Calculated properties

1. silanol-terminated SiO2(101) in the α-cristobalite structure, αOH = 4.9 OH/nm² (single silanols only), reaction O-Fe(iPr-amd)* + H2S → O-Fe(SH)* + HiPr-amd (co-reactant's ligand exchange; following O-H* + Fe(iPr-amd)2 → O-Fe(iPr-amd)* + HiPr-amd; the grafted Fe is bonded to one O and one OH of the surface; iPr-amd = N,N'-diisopropylacetamidinato), cell cross-section 1.63 nm² parallel to the surface: r²SCAN+rVV10 transition-state interatomic distance of the H–N bond made in the reaction 1.69 Å, transition-state interatomic distance of the Fe–S bond made in the reaction 2.54 Å, R(S-H) in the transition-state geometry, bond broken 1.43 Å, transition-state interatomic distance of the Fe–N bond broken in the reaction, smaller of two values 2.06 Å, TS bond length of the longer of the two Fe–N bonds that are cleaved 2.26 Å, lower bound on the imaginary vibrational wavenumber of the transition state 148 cm⁻¹